Calculated properties

| crystal | space group | system | theory | remark | result |
|---|---|---|---|---|---|
| MgO | - | Na incorporated on the Mg sublattice (Na_Mg), net spin 1 μB at charge 0 and 0 μB at charge -1 | DD-r2SCAN | - | (0/-) level relative to the valence band maximum 1.33 eV; (0/-) level's depth below the conduction band minimum 7.29 eV |
| ordered In0.25Al0.75P | #215 | Ru incorporated on the Al sublattice (Ru_Al), an ordered alloy | DD-RSH-CAM | less sure for a partly filled d or f shell | (+/0) level relative to the valence band maximum 0.95 eV; (+/0) level's depth below the conduction band minimum 1.59 eV; (0/-) level relative to the valence band maximum 1.71 eV; (0/-) level's depth below the conduction band minimum 0.84 eV |
| α-quartz SiO2 | P3221 | B on Si's site next to Ge on Si's site, net spin 2 μB at charge +1 and 1 μB at charge 0, in a metastable form at charge 0 | hybrid DFT (HSE06) | - | (+/0) level relative to the valence band maximum 0.33 eV; (+/0) level's depth below the conduction band minimum 7.49 eV |
| added Pt atom in a-SiCN:H (H content 39 at.%) | - | mean over cells' lowest sites | HSE06 on r2SCAN geometries | not checked against measurements; the glass is a bond-switching model | (2+/0) level relative to the valence band maximum 0.97 eV; (0/-) level relative to the valence band maximum 3.68 eV |
| monoclinic HfO2 | P21/c | Sn on Hf's site next to Ta on Hf's site, in its lowest form at each charge | hybrid DFT (HSE06) | its two charges lie on unlike sites or axes; not checked against measurements | (+/-) level relative to the valence band maximum 4.29 eV; rate of change with pressure of E_T − E_V for the (+1/-1) level 42 meV/GPa; d[E_C − ε(+1/-1)]/dP -41 meV/GPa |
| 4H-SiC | P63mc | B on Si's site next to Be on Si's site, in its lowest form at each charge | hybrid DFT (HSE06) | not checked against measurements | (0/-) level relative to the valence band maximum 0.30 eV; rate of change with pressure of E_T − E_V for the (0/-1) level 0 meV/GPa; d[E_C − ε(0/-1)]/dP 2 meV/GPa |
| bixbyite In2O3 | - | Tc incorporated on the In sublattice (Tc_In), on the In site with 6 O neighbours at a mean 2.18 Å, net spin 2 μB at charge +2 and 3 μB at charge +1, in a metastable form at charge +2 | HISS | this method missed its lab check | (2+/+) level relative to the valence band maximum 1.03 eV; (2+/+) level's depth below the conduction band minimum 2.52 eV |
| ordered Ga0.25Al0.75P | #215 | Re incorporated on the Al sublattice (Re_Al), an ordered alloy | DD-RSH-CAM | spin-orbit coupling matters here, and is left out; less sure for a partly filled d or f shell | (2+/+) level relative to the valence band maximum 0.33 eV; (2+/+) level's depth below the conduction band minimum 2.13 eV; (+/0) level relative to the valence band maximum 0.93 eV; (+/0) level's depth below the conduction band minimum 1.53 eV; (0/-) level relative to the valence band maximum 2.22 eV; (0/-) level's depth below the conduction band minimum 0.24 eV |
| trigonal Te | P3121 | interstitial Ag | DD-RSH-CAM + a hydrogenic model with r2SCAN's band mass | an unsure finite-size correction; a lower state may be missing; spin-orbit coupling matters here, and is left out; less sure for a partly filled d or f shell; this method missed its lab check | (+/0) level relative to the valence band maximum 0.41 eV; (+/0) level's depth below the conduction band minimum 0.00 eV |
| single Ir impurity in OSG (SiCOH) with a CH3/Si ratio of 1 | - | mean over cells' lowest sites | DD-PBE0 on r2SCAN geometries | not checked against measurements; the glass is a bond-switching model | (+/0) level relative to the valence band maximum 4.55 eV; (0/-) level relative to the valence band maximum 5.97 eV |
| wurtzite ZnO | P63mc | F on O's site next to a vacancy of Zn, net spin 1 μB at charge 0 and 0 μB at charge -1 | DFT (r2SCAN) | this method missed its lab check | (0/-) level relative to the valence band maximum 0.27 eV; (0/-) level's depth below the conduction band minimum 0.99 eV |
| zircon-type ZrSiO4 | - | Ir incorporated on the Si sublattice (Ir_Si) | r2SCAN with HSE06 band edges | spin-orbit coupling matters here, and is left out; less sure for a partly filled d or f shell; the host's gap may be too narrow | (0/-) level relative to the valence band maximum 3.87 eV; (0/-) level's depth below the conduction band minimum 2.58 eV; (-/2-) level relative to the valence band maximum 4.55 eV; (-/2-) level's depth below the conduction band minimum 1.90 eV |
| GaN | - | Ta interstitial defect (Ta_i), net spin 1 μB at charge +4 and 0 μB at charge +3, in a metastable form at charge +4 | DFT (r2SCAN) | the same atoms are lower as another defect; an unsure charge correction; this method missed its lab check | (4+/3+) level relative to the valence band maximum 0.23 eV; (4+/3+) level's depth below the conduction band minimum 2.14 eV |
| wurtzite AlN | P63mc | C on N's site next to Zr on Al's site, in its lowest form at each charge | DFT (r2SCAN) | one charge would lose its carrier to a band; not checked against measurements | (0/-) level relative to the valence band maximum 4.91 eV; rate of change with pressure of E_T − E_V for the (0/-1) level 10 meV/GPa; d[E_C − ε(0/-1)]/dP 33 meV/GPa |
| hafnon (HfSiO4) | - | P incorporated on the Si sublattice next to La incorporated on the Hf sublattice (P_Si–La_Hf), in its lowest form at each charge | HSEsol | its two charges lie on unlike sites or axes; not checked against measurements | (0/2-) level relative to the valence band maximum 6.04 eV; rate of change with pressure of E_T − E_V for the (0/-2) level 21 meV/GPa; d[E_C − ε(0/-2)]/dP 2 meV/GPa |
| sapphire (Al2O3) | - | Ge incorporated on the Al sublattice (Ge_Al), net spin 1 μB at charge -2 and 0 μB at charge -3 | DFT (r2SCAN) | one charge is never the lowest (negative U); this method missed its lab check | (2-/3-) level relative to the valence band maximum 7.04 eV; (2-/3-) level's depth below the conduction band minimum 0.12 eV |
| ordered AlSb0.5As0.5 | #115 | K incorporated on the Al sublattice (K_Al), an ordered alloy | hybrid DFT (HSE06) | spin-orbit coupling matters here, and is left out; a charge may not be stable | (+/0) level relative to the valence band maximum 0.38 eV; (+/0) level's depth below the conduction band minimum 0.96 eV; (0/-) level relative to the valence band maximum 0.56 eV; (0/-) level's depth below the conduction band minimum 0.78 eV |
| AlSb | F-43m | interstitial Ag | DD-RSH-CAM | a lower state may be missing; spin-orbit coupling matters here, and is left out; less sure for a partly filled d or f shell; a charge may not be stable; this method missed its lab check | (+/0) level relative to the valence band maximum 1.40 eV; (+/0) level's depth below the conduction band minimum 0.39 eV |
| ordered Mg0.5Zn0.5O | #26 | Pb incorporated on the Zn sublattice (Pb_Zn), an ordered alloy | hybrid DFT (HSE06) | spin-orbit coupling matters here, and is left out; the host's gap may be too narrow | (2+/+) level relative to the valence band maximum 1.46 eV; (2+/+) level's depth below the conduction band minimum 2.40 eV; (+/0) level relative to the valence band maximum 2.09 eV; (+/0) level's depth below the conduction band minimum 1.77 eV |
| Si | - | H interstitial defect next to a S substitutional (H_i–S_Si), in its lowest form at each charge | hybrid DFT (HSE06) | - | (+/0) level relative to the valence band maximum 1.10 eV; rate of change with pressure of E_T − E_V for the (+1/0) level -6 meV/GPa; d[E_C − ε(+1/0)]/dP -11 meV/GPa |
| cubic Sc2O3 | #206 | Zr incorporated on the Sc sublattice next to Al incorporated on the Sc sublattice (Zr_Sc–Al_Sc), in its lowest form at each charge | hybrid DFT (HSE06) | its two charges lie on unlike sites or axes; not checked against measurements | (+/0) level relative to the valence band maximum 5.10 eV; rate of change with pressure of E_T − E_V for the (+1/0) level 9 meV/GPa; d[E_C − ε(+1/0)]/dP -1 meV/GPa |
| zinc-blende ZnS | F-43m | Li on Zn's site | hybrid DFT (HSE06) | a lower state may be missing; the host's gap may be too narrow; not checked against measurements | (+/0) level relative to the valence band maximum 0.16 eV; (+/0) level's depth below the conduction band minimum 3.22 eV |
| ordered In0.125Al0.875N | #8 | Sr incorporated on the Al sublattice (Sr_Al), an ordered alloy, on the 2a site with 4 N neighbours at a mean 1.91 Å | DD-RSH-CAM | a charge may not be stable; this method missed its lab check | (2+/+) level relative to the valence band maximum 0.54 eV; (2+/+) level's depth below the conduction band minimum 4.68 eV; (+/0) level relative to the valence band maximum 1.11 eV; (+/0) level's depth below the conduction band minimum 4.11 eV; (0/-) level relative to the valence band maximum 1.69 eV; (0/-) level's depth below the conduction band minimum 3.52 eV |
| YAG (Y3Al5O12) | - | Be incorporated on the Y sublattice (Be_Y) | hybrid DFT (HSE06) | the host's gap may be too narrow; not checked against measurements | (0/-) level relative to the valence band maximum 1.31 eV; (0/-) level's depth below the conduction band minimum 4.98 eV |